crystal  space group  system  method  density of states within about 0.2 eV of the Fermi energy [states/eV per atom]  average band velocity magnitude at E_F [10⁵ m/s]
Ni2InSn  No. 99  under an applied pressure of 4 GPa  vdW-DF  0.419  5.837